Sb4Te3Se3 [R3m] by optB86b-vdW → volume 29.9 Å³/atom
ZnCuLa [No. 189] by r²SCAN → volume 20.9 Å³/atom
PbLa2S4 [I-42d] by r²SCAN+rVV10 → volume 24.1 Å³/atom
ordered SnTe0.8Se0.2 [No. 166] by vdW-DF-cx → volume 30.5 Å³/atom
Zr4PbSe8 [No. 166] by r²SCAN+rVV10 → volume 27.3 Å³/atom
AlSc2H2 [No. 164] by r²SCAN → volume 14.0 Å³/atom
Ni4Hf3Ge2Si2 [No. 71] by r²SCAN → volume 14.3 Å³/atom
ordered Ga0.5Al0.5Bi [No. 122] by r²SCAN+rVV10 → volume 31.7 Å³/atom
Co6Sr7O19 [No. 13] by r²SCAN → volume 11.9 Å³/atom
AlFe4Zr [No. 216] by r²SCAN → volume 13.6 Å³/atom
Fe3Ti5 [No. 229] by r²SCAN → volume 14.6 Å³/atom
Y11NbF36 [P1] by r²SCAN → volume 11.4 Å³/atom